Computed values

Calculations on Bi on a lattice site in c-Si (lowest-energy configuration for each charge state) with HSE06 (remark: a charge isn't stable at this strain) yield a thermodynamic transition level ε(+1/0) relative to the valence band maximum under -2% biaxial strain in the (001) plane of 0.951 eV, a thermodynamic transition level ε(+1/0) relative to the valence band maximum under +2% biaxial strain in the (001) plane of 0.922 eV, a thermodynamic transition level ε(+1/0) relative to the valence band maximum, uniaxial stress along [110] giving -1% strain of 1.031 eV and a thermodynamic transition level ε(+1/0) relative to the valence band maximum, uniaxial stress along [110] giving +1% strain of 1.073 eV.

Calculations on a B atom occupying a Si lattice site adjacent to a H interstitial in 4H-SiC (P63mc, no. 186) (lowest-energy configuration for each charge state) with HSE06 (remark: a charge isn't stable at this strain; not checked against measurements) yield a thermodynamic transition level ε(0/-1) relative to the valence band maximum under -2% biaxial strain in the (001) plane of 2.996 eV.

Calculations on a C atom occupying a N lattice site adjacent to an O atom occupying a N lattice site in 2H-AlN (lowest-energy configuration for each charge state) with HSE06 (remark: the pair may not be bound; it may have changed its form; not checked against measurements) yield a thermodynamic transition level ε(+2/+1) relative to the valence band maximum under -2% biaxial strain in the (001) plane of 0.307 eV.

With HSE06, we obtain for a F atom occupying an O lattice site adjacent to a Li atom occupying a Zn lattice site in InGaZnO4 (P2/m, no. 10) (cation-ordered phase, lowest-total-energy configuration at each defect charge) (remark: the supercell may bias an open shell's anisotropy; a charge isn't stable at this strain; not checked against measurements) a thermodynamic transition level ε(+1/0) relative to the valence band maximum under -2% biaxial strain in the (001) plane of 0.234 eV.